According to PBE+D3(BJ), a sheet of HfZrSe2Te2 [C2/m] (2 layers) has a D(E) averaged from about 0.2 eV below to about 0.2 eV above EF of 0.180 states/eV per atom.

At the DFT (PBE) level, Nb1 W1(010) [Cmmm, No. 65] (11.3 Å thin film) shows a D(E) averaged from about 0.2 eV below to about 0.2 eV above EF of 0.785 states/eV per atom.

According to DFT-LDA, Cr1 Li1 Ru2(110) [Fm-3m, No. 225] (4.1 Å thin film) (remark: doubtful) has a D(E) averaged from about 0.2 eV below to about 0.2 eV above EF of 1.209 states/eV per atom.

At the DFT (PBE) level, the (110) surface of PtNiAl2 [Pmmm] (6.4 Å film) (remark: doubtful) shows a D(E) averaged from about 0.2 eV below to about 0.2 eV above EF of 0.495 states/eV per atom.

According to DFT (PBEsol), a (100) film of TiSi (about 10 Å thick, with V for the outermost Si) has a D(E) averaged from about 0.2 eV below to about 0.2 eV above EF of 1.013 states/eV per atom.

At the DFT (PBE) level, the (110) surface of TiSnTe4 [Imma] (5.7 Å film) shows a D(E) averaged from about 0.2 eV below to about 0.2 eV above EF of 0.373 states/eV per atom.

At the DFT (PBEsol) level, the (010) surface of CoAuSi2 [Pmn21] (11.0 Å film) shows a D(E) averaged from about 0.2 eV below to about 0.2 eV above EF of 0.353 states/eV per atom.

At the PBE+rVV10L level, face-centered tetragonal In(001) (11.6 Å thin film) shows a D(E) averaged from about 0.2 eV below to about 0.2 eV above EF of 0.586 states/eV per atom.

According to DFT (PBE), the (001) surface of LuNi4As2 [P42/mnm] (9.3 Å film) has a D(E) averaged from about 0.2 eV below to about 0.2 eV above EF of 0.787 states/eV per atom.

At the r2SCAN meta-GGA level, C1 N2 Nb1 Zr2(010) [Imm2, No. 44] (9.1 Å thin film) shows a D(E) averaged from about 0.2 eV below to about 0.2 eV above EF of 0.338 states/eV per atom.

According to SCC-DFTB (tight binding), hcp Ag [P63/mmc] has a D(E) averaged from about 0.2 eV below to about 0.2 eV above EF of 0.354 states/eV per atom and a mean Fermi speed of 11.10 10⁵ m/s.

According to DFT-LDA, Ga1 In2 S3 Se1 [P3m1, No. 156] has a D(E) averaged from about 0.2 eV below to about 0.2 eV above EF of 0.420 states/eV per atom.

According to DFT (PBEsol), hexagonal close-packed La(0001) (6.0 Å thin film) has a D(E) averaged from about 0.2 eV below to about 0.2 eV above EF of 1.576 states/eV per atom.

According to rev-vdW-DF2, a two-dimensional crystal of PbO-type FeTe (3-layer) has a D(E) averaged from about 0.2 eV below to about 0.2 eV above EF of 0.685 states/eV per atom, a spin polarisation near the Fermi level of 13.00 % and a maximum atom-resolved spin moment of 2.014 μ_B.

At the DFT-LDA level, TiNbRu2 [P4/mmm] shows a D(E) averaged from about 0.2 eV below to about 0.2 eV above EF of 0.760 states/eV per atom and a mean Fermi speed of 3.518 10⁵ m/s.

According to DFT (PBE), Si2 W1 Zr1(010) [Pmc21, No. 26] (20.0 Å thin film) has a D(E) averaged from about 0.2 eV below to about 0.2 eV above EF of 0.674 states/eV per atom.